Q: What does PBEsol on r2SCAN+rVV10 geometries give for a free-standing (111) film of 6 cation layers cut from polar orthorhombic (Pca21) HfO2 (polar axis c, 1×2 cell, with 2 × (OH⁻ added on the positive face and H⁺ added on the negative face), doped with 2 Y for Hf and 1 O vacancy per 90 Å² cell, dopants in the middle layers) (remark: not checked against measurements)?
A: The solution energy relative to bixbyite Y2O3 and monoclinic HfO2 is 0.540 eV per Y.

Q: What does PBEsol on r2SCAN+rVV10 geometries give for a slab model of the orthorhombic Pca21 Hf0.5Zr0.5O2 (010) surface (free-standing, 6 cation layers) (polar axis c, Hf and Zr in alternate planes, 2×1 cell, bare, doped with 2 Y for Hf and 1 O vacancy per 53 Å² cell, dopants in the outermost cation layer) (remark: not checked against measurements)?
A: The solution energy relative to bixbyite Y2O3 and monoclinic HfO2 is -0.095 eV per Y and the doping-induced change in the vacuum level difference (dopant-side surface minus opposite surface) is -1.54 eV.

Task: estimate the LDA on r2SCAN+rVV10 geometries result for a slab model of the antipolar orthorhombic Pbca ZrO2 (001) surface (free-standing, 6 cation layers) (bare slab with 2 Y replacing surface-layer Zr and 1 oxygen vacancy per 53 Å² in-plane cell, indices in the 10.1 × 5.3 × 5.1 Å basis) (remark: not checked against measurements; includes a lasting rearrangement of the host).
Answer: solution energy relative to bixbyite Y2O3 and monoclinic ZrO2 -0.288 eV per Y and doping-induced change in the vacuum level difference (dopant-side surface minus opposite surface) -0.02 eV